[HSE06 hybrid DFT] NaCl-type YS, r2SCAN lattice parameters and atomic positions: ρ₀λ product (constant mean free path approximation) = 10.1 ×10⁻¹⁶ Ω m²
[r2SCAN+rVV10] H/Si0.5Ge0.5(100)-(2×1) (two H per dimer, one on each atom), reaction Si-H* + GeH4 → Si-GeH3* + H2, 1.22 nm² of surface per supercell (remark: this method missed its lab check on barriers; one random arrangement of the alloy; other bonds change too): Ea from the adsorbed state = 2.31 eV, apparent activation energy relative to the separated reactants = 2.10 eV
[r2SCAN meta-GGA] AlNi [Pm-3m], suspended (110)-oriented film, 1.21 nm in thickness,, slab of 6 atomic layers, ordered Cl adlayer (8.6 atoms/nm²) on the top surface, 300 K, transport along [001], projected onto atomic spheres (remark: the adsorbed atoms are so close that they probably repel and overlap): G_layer/G_total (ballistic, layer 6 from the top, Al/Ni) = 20.5 %
[r2SCAN meta-GGA] H_i in a supercell of a-HfO2 between TaN(001) electrode slabs with an added 4.8 O per nm², 1.8 Å from the terminating plane of the electrode at interface 1, density per area 8.0×10¹³ cm⁻² (remark: one site in one model): electron transfer to the electrode from the defect (QTAIM/Bader), number of electrons = -0.40, shortest bond distance from the H atom, to a neighboring Ta = 1.78 Å, Bader charge on H = -0.47 e